Simulation summary

monoclinic HfYF₇ (P2₁, monoclinic) by r²SCAN -> calculated density 4.81 g cm⁻³, energy relative to the most stable decomposition products 14 meV/atom, crystal binding energy relative to isolated atoms 6.09 eV per atom
triclinic Mn₈Ca₆Na₂H₃Si₁₅BO₄₅ (P1, triclinic), V_Si[0] center by r2SCAN+U -> change in total cell magnetization due to one vacancy 0.00 Bohr magnetons
tetragonal Cu₂TlTe₂ (I4/mmm, tetragonal) by GGA-PBEsol -> net magnetic moment μ 0.0 μ_B/atom
orthorhombic Sn₃GaPd₂ (021) surface (Pcca, orthorhombic) by r²SCAN -> E_vac − EF 4.4 eV